| crystal | space group | theory | Hill-averaged shear modulus G_H [GPa] | modulus of elasticity (Hill average) [GPa] | C11 [GPa] | C12 [GPa] | C13 [GPa] | C33 [GPa] |
|---|---|---|---|---|---|---|---|---|
| Al2In3ScN6 | P3m1, trigonal | PET-OMAD-S (machine-learned potential) | 59.18 | 157.0 | 233.4 | 112.0 | 102.4 | 258.8 |